compound	space group	system	method	remark	result
dimerized Si(100)-(2×1) surface saturated with one H atom per dimer atom	-	reaction Si-H* + AcOH → Si-OAc* + H2 (AcOH = acetic acid), 1.18 nm² cell	optB88-vdW//r2SCAN+rVV10	not checked against measurements	final-state energy with products adsorbed, relative to reactants at infinite separation -0.91 eV; net reaction energy with reactants and products at infinite separation -0.84 eV; by-product desorption energy 0.08 eV
a-SiO2 with a surface OH coverage of 4.1 per nm²	-	reaction O-[C3H9Si]* + AlEt3 → O-AlEt2* + [C3H9Si]Et (AlEt3 = triethylaluminium) at a full inhibitor layer of (dimethylamino)trimethylsilane (bound by SiMe3(NMe2) + H* → SiC3H9* + C2H7N; 2.8 per nm²), 1.45 nm² cell	r2SCAN+rVV10	one patch of a glass that a learned potential made; the slab has a lower form	atoms-in-molecules (AIM) charge of the reacting O atom at the transition state -1.72 e; atoms-in-molecules (AIM) charge of the reacting Si atom at the transition state 2.85 e; atoms-in-molecules (AIM) charge of the reacting Al atom at the transition state 2.42 e; atoms-in-molecules (AIM) charge of the reacting C atom at the transition state -0.63 e
low-density a-InGaZnO4 (ρ = 5.53 g/cm³)	-	Ga atom (bonded to 4 O; 3.84 Å from the defect) at interstitial H (charge -1; as H on metal; nearest metals Ga at 1.7 Å, Zn at 1.8 Å, Zn at 2.1 Å, Zn at 3.3 Å and Ga at 3.7 Å)	r2SCAN	such values missed their lab check; a learned potential made the glass; usually not the lowest form at this charge; includes a lasting rearrangement of the glass	⁷¹Ga quadrupole coupling constant (C_Q) 20.7 MHz; EFG asymmetry parameter η 0.41
O-site vacancy in amorphous quaternary In–Ga–Zn–O, In:Ga:Zn = 4:1:1	-	mean over O sites bonded to 3 In + 1 Ga	r2SCAN	a learned potential made the glass; not checked against measurements	energy referenced to the average over O sites, charge +2 -0.09 eV
electron-induced dipolar dissociation of gaseous InF(OH) into F⁻ and In(OH)⁺	-	-	B2GP-PLYP-D3(BJ)//ωB97X-D3(BJ)	not checked against measurements	thermochemical threshold at 0 K 8.55 eV
the gas-phase ion-pair formation e⁻ + LaH(vinyl)2 → LaH(vinyl)⁺ + C2H3⁻ + e⁻	-	-	ωB97M-V//ωB97X-D3(BJ)	not checked against measurements	thermochemical threshold at 0 K 7.89 eV
pseudomorphic Ni on Os(0001)	-	1 monolayer	r2SCAN+rVV10	-	surface work function 4.55 eV; nearest-neighbour distance between first-layer atoms and substrate Os atoms 2.54 Å; Bader charge per atom in the first layer 0.02 e; abs(μ_spin) per atom (Hirshfeld, top layer) 0.77 Bohr magnetons; top-layer ε_d relative to E_F -1.71 eV
tetragonal hafnium silicate (HfSiO4)	#141	tin atom occupying a silicon lattice site (Sn(Si))	DD-RSH-CAM	this charge state isn't settled	shortest Sn–O bond length, q = +2 1.85 Å; tin displacement from the lattice site in the +2 charge state 1.12 Å; shortest Sn–O bond length, q = +1 1.83 Å; tin displacement from the lattice site in the +1 charge state 0.38 Å; shortest Sn–O bond length, q = 0 1.87 Å; tin displacement from the lattice site in the 0 charge state 0.00 Å
O at an interstitial site in amorphous In-Ga oxide (In:Ga = 1:2 at. ratio)	-	charge -2, as an oxide ion, with O bonded to Ga at 1.85 Å, Ga at 1.90 Å, In at 2.36 Å	r2SCAN	a learned potential made the glass	highest harmonic wavenumber of the defect with the host atoms frozen 586 cm^-1; atoms-in-molecules (AIM) charge on that oxygen atom -1.32 e
TiNBr adsorbed on the N/Ti-terminated TiN(100) surface	-	-	optB88-vdW//rev-vdW-DF2	the same calculation in rev-vdW-DF2 missed its lab check	formation energy relative to Ti(s), HBr(g), NH3(g) and H2(g) -2.09 eV
transition state for O diffusion into Ru(0001)	-	the most weakly bound atom of an adsorbed layer of 5.2 O atoms/nm² (3 per cell), with the others left on the surface, between its most stable site on the surface and that up to 2.15 Å deep	rev-vdW-DF2	-	lower transverse-mode frequency of oxygen in the rigid-lattice approximation 443 cm^-1; O vibrational frequency (higher of two transverse modes, frozen lattice) 607 cm^-1
MoOCl4 on the bare (010) surface of orthorhombic NiSi (Pnma, b the shortest lattice parameter)	-	coverage 0.89 per nm², reacted: split into MoOCl3 (on Ni and Si) and Cl (on Si), 1 Mo-Cl bond opened	vdW-DF2	not checked against measurements; the thin slab distorts; the surface is metastable, as it has a lower form; other products may be lower	energy change on reactive adsorption of the gas-phase molecule (negative if exothermic) -3.00 eV